Computed values

We ran r²SCAN on PtBi2SrO6 (R3, No. 146) and found that its electron mass (in the ab plane) is 0.90 m_e and its electron mass (along c) is 1.1 m_e.

We ran r2SCAN+rVV10 on Pd3AgCl8 (C2/m, No. 12) and found that its electron mass (along b) is 0.94 m_e and its electron mass (along c) is 10 m_e.